compound  symmetry  case  functional  result
HfMoP2  Imm2, orthorhombic  -3.6% uniaxial strain along [100], other dimensions held  GGA-PBE  avg. NN distance rNN 2.478 Å; minimum first-shell distance around Hf 2.565 Å; longest Hf bond length in the first coordination shell 2.598 Å
Ga2SeS  -  2D slab, +2% uniaxial strain along a shortest lattice vector  GGA-PBE  avg. NN distance rNN 2.435 Å; thickness d from the bottommost to the topmost atom 4.724 Å; minimum first-shell distance around Se 2.476 Å; longest Se bond length in the first coordination shell 2.488 Å; in-plane transverse strain -0.484 %
RbLaSn2S6  P4/mmm, tetragonal  on the lattice of RbLaTi2S6  GGA-PBEsol  avg. NN distance rNN 2.535 Å; avg. NN distance at the Sn site (6 neighbors) 2.407 Å
NiNb2S5  Cmcm, orthorhombic  -2.25% biaxial strain in the (010) plane, other dimensions held  PBE+D3(BJ)  avg. NN distance rNN 2.322 Å; minimum first-shell distance around Nb 2.432 Å; longest Nb bond length in the first coordination shell 2.713 Å
LiVF3  P63/mmc, hexagonal  on the lattice of LiTaF3  GGA-PBEsol  avg. NN distance rNN 1.848 Å; avg. NN distance at the V site (6 neighbors) 2.157 Å
orthorhombic nickel germanide  -  +1.6% uniaxial strain along [100], other dimensions held  GGA-PBEsol  avg. NN distance rNN 2.333 Å; minimum first-shell distance around Ni 2.333 Å; longest Ni bond length in the first coordination shell 2.789 Å
In3GaSe3S  -  2D slab, -2.4% biaxial strain in its plane  GGA-PBE  avg. NN distance rNN 2.539 Å; thickness d from the bottommost to the topmost atom 5.391 Å; minimum first-shell distance around Ga 2.480 Å; longest Ga bond length in the first coordination shell 2.667 Å
ScInN2  C2/m, monoclinic  +1.6% biaxial strain in the (001) plane, other dimensions held  GGA-PBE  avg. NN distance rNN 2.301 Å; minimum first-shell distance around Sc 2.282 Å; longest Sc bond length in the first coordination shell 2.336 Å